DFT results

Calculations on Al2Ga2PtIr3Zr4 (space group Imm2) with PET-OMAD-S (machine-learned potential) (remark: doubtful: the cell and its end members may not have kept one structure) yield a ΔH_mix relative to Zr2Pt2GaAl (P-6m2) and Zr2Ir2GaAl (P-6m2) of -10.02 meV per atom.